Simulation summary

1. amorphous Ga-Zn oxide (Ga:Zn = 2:1), Zn atom (bonded to 5 O at 1.92 to 2.49 Å), defect-free, quenched sample 2: LAK on r2SCAN geometries (remark: such values missed their lab check; a learned potential made the glass) quadrupole coupling C_Q of ⁶⁷Zn 20.8 MHz
2. MgCl₂ (101̄4) surface, reaction Mg(CF3COO)* + Cl* + CF3COOH(g) → Mg(CF3COO)2* + HCl(g) at a top Mg atom (originally bonded to 5 Cl), simulation cell with a 1.56 nm² cross-section parallel to the surface: HSE06-D3(BJ)//r2SCAN+rVV10 (remark: not checked against measurements) reaction energy of the ligand's uptake -0.07 eV